When TiSnTe4 [Imma, #74] is calculated with PBE+rVV10L, the density of states N(E) averaged over approximately EF ± 0.4 eV is 0.637 states/eV per atom.
We ran GGA-PBEsol on a neutral Rh vacancy in RuRhAl2 [P4/mmm] (32-atom cell, from the pure elements) and found that its ΔEf is 2.56 eV.
We ran GGA-PBE on Sr2ZnB2O6 [C2/m, #12] and found that its average volume per atom is 11.9 Å³ per atom.
We ran rev-vdW-DF2 on a 2D sheet of W2S3Se [Cm, #8] (number of layers: 1) and found that its mean nearest-neighbor separation is 2.434 angstrom, its out-of-plane distance between the outermost atoms is 3.310 angstrom, its cell parameter a is 3.201 angstrom and its unit-cell parameter b is 5.539 angstrom.